Simulation summary

B4AlNP4 in R3m by PBEsol+D3(BJ) (remark: doubtful: it includes the strain energy of another functional's geometry) => formation enthalpy -0.6 eV per atom
CoRu3Ge2Si2 in Pm by MACE-MPA-0 (machine-learned potential) => bulk elastic modulus 182 GPa
Sc6GaN7 in Immm, (100) biaxial strain, ε = +1% by GGA-PBEsol => average volume per atom 11 Å3/atom
Ga2AlAs3 in Imm2, +0.75% biaxial strain in the (001) plane by r2SCAN meta-GGA => d_max from Al to its first coordination shell 2.464 Å, out-of-plane strain ε_⊥ for the (001) orientation -0.670 %
InGaAl4P6 in C222, +1.5% axial strain in the [010] direction by GFN1-xTB (tight binding) => average volume per atom 22 Å3/atom
AuIn2Sb2 in C2/c by GGA-PBEsol => density 9.099 g/cm^3, average nearest-neighbor distance 2.836 Å, a 11.79 Å, b 6.405 Å, c lattice constant 6.511 Å, interaxial angle β in the conventional cell 95.80 °
ordered InTe0.5Se0.25S0.25 in P3m1, (0001) biaxial strain, ε = -0.75% by r2SCAN meta-GGA => direction-averaged hole mass m_h (harmonic mean) 0.195 m_e
AgGaSeS in I212121, -3% biaxial strain in the (001) plane by r2SCAN meta-GGA => direction-averaged hole mass m_h (harmonic mean) 0.450 m_e, total energy per atom referenced to zero strain 8.119 meV per atom, mean in-plane stress (negative in compression) -1.849 GPa
Au in Fm-3m by rVV10 => DOS within ~0.2 eV of E_F 0.302 states/eV per atom, average Fermi velocity 13.05 10⁵ m/s, Hill shear modulus 16.28 GPa, VRH Young's modulus 46.90 GPa, elastic stiffness c11 143.6 GPa, elastic stiffness c12 124.9 GPa; vs measured: shear modulus 27 GPa (fcc), Young's modulus 78 GPa (fcc), C11 186 GPa (fcc), C12 157 GPa (fcc, single crystal, 298 K)
Ge2CO2 in I-4m2, (001) biaxial strain, ε = +1% by SevenNet-l3i5+D3(BJ) (machine-learned potential) (remark: doubtful: it relaxed to a cell whose proportions differ from the given one's by over 8%) => total energy per atom referenced to zero strain 1.521 meV per atom, mean in-plane stress (negative in compression) 1.811 GPa
LaIr5 in P6/mmm, in the unit cell of LaCu5 by GGA-PBEsol => DOS within ~0.2 eV of E_F 1.080 states/eV per atom
VGa3 in Pm-3n, pressurized to 20 GPa by rSCAN (remark: not the ground state) => DOS within ~0.2 eV of E_F 0.680 states/eV per atom, DOS spin polarization near E_F 30.60 %, maximum spin magnetic moment on a single atom 2.113 μ_B
SnSi2O6 in C2, +1.2% biaxial strain in the (010) plane by GGA-PBE => d_max from Si to its first coordination shell 1.652 Å, out-of-plane strain ε_⊥ for the (010) orientation -0.321 %
tetragonal Ruddlesden-Popper Sr3Hf2O7, pressurized to 6 GPa by SCAN => average volume per atom 14 Å3/atom
Fe6Co5Pt in Pmmm by rSCAN => magnetic moment per atom 2.3 μB per atom
Sb4NI in P3m1, on the lattice of As4NI by DFT-LDA (remark: doubtful) => DOS within ~0.4 eV of E_F 0.415 states/eV per atom